First-principles data

Q: What does r2SCAN shifted to the HSE06 gap give for half-Heusler ErAuSn (remark: 4f levels left out)?
A: The refractive index extrapolated to infinite wavelength is 4.15, the high-frequency dielectric constant ε_∞ is 17.2, the RI at 589 nm is 5.35, the E_onset (direct absorption, α = 1/μm) is 1.50 eV, the calculated E_onset − E_g is 1.31 eV and the E_onset (direct absorption, α = 10/μm) is 1.74 eV.

Task: estimate the r2SCAN+rVV10 shifted to the HSE06 gap result for C22H16N2O8 in P-1.
Answer: refractive index extrapolated to infinite wavelength 1.87, high-frequency dielectric constant ε_∞ 3.50, RI at 589 nm 1.98, long-wavelength refractive-index anisotropy 0.637, 589 nm birefringence 0.808 and Abbe number 9.1